LAK run on strontium rhodium iridium germanide (SrRhIrGe2) (I-4m2, tetragonal) finished: formation energy from the elements = -0.8 eV/atom
DFT-LDA run on Mn-Re-Al compound Mn2ReAl5 (Amm2, orthorhombic) (remark: doubtful: it includes the strain energy of another functional's geometry) finished: formation energy from the elements = -0.2 eV/atom